Compound & Symmetry & System & Theory & Frequency of the lowest Γ-point optical mode (negative values denote imaginary frequencies) [cm-1] \\
\hline
tetragonal InLiO2 & P4/mmm, #123 & at 15 GPa & vdW-DF2 & -419.1 \\